DFT results

| crystal | space group | case | theory | remark | result |
|---|---|---|---|---|---|
| Lu4FeZn3 | P4/mmm, no. 123 | in the Sc4FeZn3 lattice | PET-OMat-S (machine-learned potential) | - | bulk modulus 112 GPa |
| dehydroxylated pyrophyllite (Al2Si4O11) | P-1 | - | vdW-DF2 | doubtful: it includes the strain energy of another functional's geometry | E_form -2.98 eV atom⁻¹ |
| Ga2InPAs2 | Imm2, no. 44 | - | DFT-r2SCAN | - | directionally averaged hole effective mass (harmonic mean) 0.141 m0 |
| Mn4Co5 | I4/mmm, no. 139 | +2.4% [100] uniaxial strain | DFT-PBEsol | - | density of states within about 0.2 eV of the Fermi energy 1.374 states/eV per atom; electron spin polarization in an energy window around EF 19.61 %; highest spin moment of any atom 2.353 Bohr magnetons; E_strain 2.702 meV atom⁻¹; stress along the uniaxial loading direction (positive for tension) 3.281 GPa |
| NbWRuNi5 | Pmm2 | - | DFT-r2SCAN | - | V/N 12.3 A^3/atom |
| Nb6MoPd | Cmmm, no. 65 | - | vdW-DF3-opt2 | doubtful: it includes the strain energy of another functional's geometry | relative energy E_rel (reference: I4/mmm ordering) -29.50 meV atom⁻¹ |
| zinc metagermanate ilmenite | - | shear strain of +2.25% between the [0001] and [1-100] directions | GLLB-SC | - | me* 0.28 m0 |
| Cd3Hg2S5 | Imm2 | +0.75% biaxial strain in the (001) plane | DFT-HSE06 | - | calculated band gap Eg 1.31 eV |
| ZrRhAl5 | P4/mmm, no. 123 | - | DFT-PBEsol | - | E_form -0.63 eV atom⁻¹ |
| Hg2Cd3SSe4 | R3m, no. 160 | - | PET-MAD-S 1.6 (machine-learned potential) | - | bulk modulus 49 GPa |
| In2Y2B3N7 | Imm2, no. 44 | - | DFT-r2SCAN | - | calculated band gap Eg 0.35 eV |
| Co2PtCu | P4mm, no. 99 | - | WC | doubtful: it includes the strain energy of another functional's geometry | E_form 0.03 eV atom⁻¹ |
| C10H10FeN4O10 | P-1, no. 2 | at 4.5 GPa | DFT-HSE06 | - | net spin moment 0.11 μ_B/atom |
| Ru2Te3 | R-3 | - | SevenNet-0 (machine-learned potential) | - | Hill shear modulus 15.56 GPa; VRH Young's modulus 42.44 GPa; elastic tensor component C11 62.30 GPa; elastic tensor component C12 45.71 GPa; elastic tensor component C13 40.47 GPa; elastic tensor component C33 92.41 GPa |
| NaPbCoH6 | Cm | - | MACE-MPA-0 (machine-learned potential) | doubtful: it relaxed to a cell whose proportions differ from the given one's by over 8%; without LO-TO splitting | top zone-centre optical mode 1812 cm-1 |
| Cs3TeO4F | I4/mcm, no. 140 | - | SevenNet-0 (machine-learned potential) | - | E_form -1.72 eV atom⁻¹ |